bare Cu(111), ordered monolayer of the carboxylic acid C7H5F9O2 (R-COOH → RCOO* + ½ H2, R = 1H,1H,2H,2H-perfluorohexyl), 2.6 molecules per nm², 1 per cell / r2SCAN+rVV10 on rev-vdW-DF2 geometries (remark: not checked against measurements) / reaction energy per molecule (from the uncoated surface and the gas, negative if favourable) -1.18 eV / work function of the uncoated surface 4.97 eV